formula  space group  case  functional  remark  surface energy [J/m²]
SnPb2CaPo2Te2(100)  #47  -  r2SCAN+rVV10  -  0.37
Cu7Ge8Sb5S24(01-1)  #1  -  r2SCAN+rVV10  may be polar  0.43
NiAs-type CrTe  P63/mmc  (20-21) surface  r²SCAN  -  0.49
CoFe4Nb2Zr(10-11)  #160  -  r²SCAN  -  2.52